DFT results

According to DFT-r2SCAN, rhombohedral Sc2ZnGeO6 [R3] (under +5.4% shear between [11-20] and [1-100]) has a static k value of 18.1.

At the DFT-r2SCAN level, monoclinic Sr2SnO2SeS [Cm] ((100) in-plane biaxial strain of -0.5%) shows a static k value of 16.7.

According to DFT-PBEsol, Bi2VSbO8 [I-4] (remark: doubtful: two programs disagree under PBEsol) has a static k value of 41.8.

At the DFT-r2SCAN level, monoclinic Rb2NaGaI4 [P2/m] (cell parameters taken from K2NaGaI4) shows a static k value of 9.3.

According to DFT-r2SCAN, monoclinic RbK2TlBr4 [P2/m] has a static k value of 7.5.

At the r²SCAN+D3(BJ)-ATM level, monoclinic Cs2Rb4OTe2 [C2/m] shows a static k value of 9.1.

At the DFT-PBEsol level, K2ScSbS4 [P2/m] shows a static k value of 24.5.

At the DFT-r2SCAN level, monoclinic Na6Al2AsP3 [Cm] shows a static k value of 15.3.

According to DFT-PBEsol, orthorhombic Ba4TeSeH4 [Cmmm] has a static k value of 14.2.

According to DFT-r2SCAN, triclinic InPS3Se [P1] (uniaxial strain ∥ [001]: +3%) has a static k value of 8.7.

According to DFT-r2SCAN, tetragonal GaAl3P2Sb2 [P-4m2] (remark: doubtful) has a static k value of 11.6.

At the DFT-PBEsol level, monoclinic ScSbF6 [C2/m] shows a static k value of 14.6.